Calculated properties

At the HSE06 on r²SCAN geometries level, an In atom (bonded to 6 O; 3.27 Å from the defect) at an O vacancy holding two H (charge 0; as two H on metals; the missing O was bonded to 3 In and 1 Zn; nearest metals In at 1.8 Å, Zn at 2.0 Å, In at 2.2 Å, In at 2.6 Å and Ga at 3.5 Å) in amorphous InGaZnO4 (remark: such values missed their lab check, which had only other elements; a learned potential made the glass; includes a lasting rearrangement of the glass) shows a ¹¹⁵In quadrupolar coupling constant C_Q of -139 MHz.